Calculated properties

ZnBr$_{2}$ in P4$_{2}$/nmc, No. 137, Ga$_\text{Zn}$ defect, 1 out of 8; r²SCAN+D3(BJ); net spin moment of the cell 1 μB; largest spin moment on one atom 0.325 μB
tetragonal BaWO$_{4}$, neutral V$_\text{W}$ defect, 24 atoms per supercell; DFT-PBEsol; net spin moment of the cell 6 μB; largest spin moment on one atom 1.320 μB
La$_{3}$Mn$_{2}$Sb$_{3}$O$_{14}$ in R$\bar{3}$m, No. 166, Al$_\text{Mn}$ defect (8-fold site), 1 out of 4; DFT-PBEsol (remark: doubtful: the moment doesn't fit the electron count, so bands are partly filled on this k-mesh); net spin moment of the cell 14.32 μB; largest spin moment on one atom 4.222 μB
2H-CuAlO$_{2}$, Co$_\text{Cu}$ defect, 1 out of 8; TASK; net spin moment of the cell 2 μB; largest spin moment on one atom 2.158 μB
BeZn3S4 in P-43m, Ga substituting for Zn, 1 in 12; LMBJ; net spin moment of the cell 1 μB; largest spin moment on one atom 0.353 μB
alpha-Zn$_{3}$V$_{2}$O$_{8}$, Ge$_\text{V}$ defect, 1 out of 4; DFT-PBEsol (remark: doubtful: the moment doesn't fit the electron count, so bands are partly filled on this k-mesh); net spin moment of the cell 0.784 μB; largest spin moment on one atom 0.099 μB
trirutile Ta$_{2}$VO$_{6}$, Mn$_\text{V}$ defect, 1 out of 4; r²SCAN+rVV10 (remark: not the ground state); net spin moment of the cell 14 μB; largest spin moment on one atom 4.285 μB
In$_{5}$Ga$_{3}$P$_{4}$As$_{4}$ in R3m, No. 160, neutral V$_\text{P}$ defect (site 1 of 4), 48 atoms per supercell; DFT (r2SCAN) (remark: doubtful); net spin moment of the cell 0.976 μB